Computed values

Task: estimate the r2SCAN, without spin-orbit coupling, averaged at 300 K, over all directions result for Hf3O3N2 (space group #63).
Answer: ⟨mh*⟩ 1.20 mₑ

Task: estimate the r2SCAN+rVV10, without spin-orbit coupling, averaged at 300 K result for Cs2Cd3Te4 (space group #72).
Answer: ⟨mh*⟩ 0.78 mₑ

Task: estimate the r2SCAN+rVV10, averaged at 300 K result for Pb3Hf2O9F2 (space group C2/c).
Answer: ⟨mh*⟩ 3.65 mₑ

Q: What does r2SCAN, averaged at 300 K, over all directions give for Ca2OCl2 (space group #14)?
A: The ⟨mh*⟩ is 6.36 mₑ.

Task: estimate the r2SCAN+rVV10, without spin-orbit coupling, averaged at 300 K result for CsKS (space group #216).
Answer: ⟨mh*⟩ 2.03 mₑ

Task: estimate the r2SCAN, averaged at 300 K, over all directions result for Ca2InGa2GeSi2O12F (space group #11).
Answer: ⟨mh*⟩ 3.59 mₑ

Q: What does r2SCAN, averaged at 300 K, over all directions give for Cd2ZnS3 (space group #44)?
A: The ⟨mh*⟩ is 0.80 mₑ.

Task: estimate the r2SCAN+U, averaged at 300 K result for double perovskite Lu2CoMnO6.
Answer: ⟨mh*⟩ 4.63 mₑ